First-principles data

Compound  Symmetry  System  Method  Remark  Result
strontium oxide (SrO)  No. 225  (210)-oriented surface, 16.2 Å thick slab, relaxed (1×1) surface cell, cleaved between planes 1.15 Å apart, both surfaces terminated by Sr and O, O atom 1.21 Å below the topmost atom  r2SCAN  may depend on the slab's thickness  outward displacement from the bulk site -0.12 Å; lateral displacement from the bulk site 0.09 Å; Bader charge -1.51 e; shortest O-Sr distance 2.351 Å
nickel (Ni)  No. 225  B-steps, running along a close-packed direction with triangular microfacets, on the (111) surface, stepped (331) face without reconstruction, monolayer steps, 5.0 Å terrace width, 7-coordinate Ni atom counting bonds up to 2.94 Å  PBEsol  -  outward displacement from the bulk site (normal to the vicinal surface) -0.11 Å; mean change in its bond lengths from the bulk -1.8 %; centre of its occupied d states (relative to the Fermi level) -1.68 eV; atomic magnetic moment 0.74 μB
Ta  Im-3m  kink in the step along [1-11] on the (110) surface, unreconstructed, from the vicinal (11 7 -2) surface with kinks 7.6 Å apart and terraces 9.0 Å wide, for the Ta atom with 13 neighbours within 3.41 Å  PBEsol  -  outward displacement from the bulk site (normal to the vicinal surface) -0.10 Å; mean change in its bond lengths from the bulk -1.1 %; centre of its occupied d states (relative to the Fermi level) -1.85 eV
platinum (Pt)  No. 225  kink on the close-packed B-type step (triangular microfacet) on the (111) surface, non-reconstructed (13 15 7) vicinal slab, 9.7 Å kink separation, 8.0 Å terrace width, mean for 7-coordinate platinum atoms counting bonds up to 3.32 Å  PBEsol  -  outward displacement from the bulk site (normal to the vicinal surface) -0.17 Å; mean change in its bond lengths from the bulk -2.8 %; centre of its occupied d states (relative to the Fermi level) -2.69 eV
strontium fluoride (SrF2)  No. 225  (211)-oriented surface, fluorite, relaxed 1×1 slab, thickness 15.4 Å, interlayer spacing at the cut 1.18 Å, mixed Sr–F termination on both faces, F at a depth of 1.05 Å from the outermost atom  r2SCAN  the clean faces are a reconstruction, which may need heat to form  outward displacement from the bulk site -0.03 Å; lateral displacement from the bulk site 0.15 Å; Bader charge -0.86 e; shortest F-Sr distance 2.423 Å
titanium dioxide (TiO2)  No. 136  (101)-oriented surface, rutile-type structure, 17.4 Å slab, relaxed in the 1×1 cell, cut between atomic planes 0.97 Å apart, with O outermost on both sides, on one of the slab's two faces, for the outermost O atom  r2SCAN  may depend on the slab's thickness  outward displacement from the bulk site (the lower of its 2 distinct values) -0.04 Å; outward displacement from the bulk site (the higher of its 2 distinct values) -0.03 Å; lateral displacement from the bulk site (the lower of its 2 distinct values) 0.09 Å; lateral displacement from the bulk site (the higher of its 2 distinct values) 0.10 Å; Bader charge -1.10 e; shortest O-Ti distance 1.8 Å
rhodium metal (Rh)  No. 225  kink in the [1-10]-oriented step on the (110) surface, stepped and kinked (10 11 -2) surface, not reconstructed, inter-kink distance = 10.7 Å, terrace width = 9.9 Å, at the Rh site coordinated by 10 atoms within 3.20 Å  PBEsol  -  outward displacement from the bulk site (normal to the vicinal surface) 0.01 Å; mean change in its bond lengths from the bulk -0.5 %; centre of its occupied d states (relative to the Fermi level) -2.78 eV
RuAl  Pm-3m  kink in the step along [1-11] on the (110) surface, unreconstructed, from the vicinal (6 5 -2) surface with kinks 8.6 Å apart and terraces 8.0 Å wide, the sort of kink that has 0.5 fewer Al atoms than the crystal and its terraces would have, mean over the Ru atoms with 10 neighbours within 3.09 Å  PBEsol  -  outward displacement from the bulk site (normal to the vicinal surface) -0.03 Å; mean change in its bond lengths from the bulk -1.1 %; centre of its occupied d states (relative to the Fermi level) -1.98 eV
nickel disilicide (NiSi2)  -  loosely packed step along the [11-2] direction on the (111) facet, fluorite structure, unreconstructed, terraces ending in a complete Si-Ni-Si layer, single-layer step on the vicinal (375) surface with 9.5 Å terraces, third-lowest-energy edge termination in PBEsol at midway chemical potentials, least-coordinated atom Ni with 4 neighbours, 1 Si deficit per step period relative to bulk stoichiometry, averaged over the Si atoms with 9 neighbours within 2.80 Å  PBEsol  -  outward displacement from the bulk site (normal to the vicinal surface) 0.04 Å; mean change in its bond lengths from the bulk -0.2 %
titanium disilicide (TiSi2)  No. 63  (110)-oriented surface, C49-type (a < c < b), 17.1 Å thick slab, 1×1 relaxation cell, cut across a 0.70 Å interplanar gap, both faces Ti-terminated, the Si atom at a depth of 1.30 Å beneath the outermost atom  r2SCAN  r2SCAN probably overstates the clean faces' magnetism  outward displacement from the bulk site 0.02 Å; lateral displacement from the bulk site 0.14 Å; Bader charge -0.90 e; shortest Si-Si distance 2.366 Å
titanium (Ti)  No. 194  loosely packed step along the [1-100] direction on the (0001) facet, vicinal (11-27), 5.1 Å terraces, step height 1 ML, no reconstruction, avg. of 2 alternating steps, avg. over Ti sites with CN = 8 for r_cut = 3.41 Å  PBEsol  -  outward displacement from the bulk site (normal to the vicinal surface) -0.07 Å; mean change in its bond lengths from the bulk -1.7 %; centre of its occupied d states (relative to the Fermi level) -1.00 eV
boron phosphide (BP)  No. 216  (100)-oriented surface, P atom 2.26 Å below the topmost atom on the P-terminated side of a relaxed 18.1 Å thick (1×1) slab, other side B-terminated, cleaved between planes 1.13 Å apart  r2SCAN  may depend on the slab's thickness  outward displacement from the bulk site -0.01 Å; lateral displacement from the bulk site 0.00 Å; Bader charge -0.60 e; shortest P-B distance 1.962 Å